DFT results

[GLLB-SC] alpha-B [R-3m]: harmonic average of the effective mass of holes over crystal directions = 0.288 m0 [measured: B (β-rhombohedral, R-3m): hole mass = 1.8 m_e]
[r²SCAN] orthorhombic CsI3Pb [Cmcm] (remark: doubtful): harmonic average of the effective mass of holes over crystal directions = 0.592 m0
[r2SCAN+D3(BJ)] triclinic C16H8F6O6S2 [P-1], at a pressure of 1 GPa (remark: doubtful): harmonic average of the effective mass of holes over crystal directions = 2.292 m0
[PBEsol+D3(BJ)] tetragonal Mg4RbSb3 [P4/mmm]: harmonic average of the effective mass of holes over crystal directions = 0.553 m0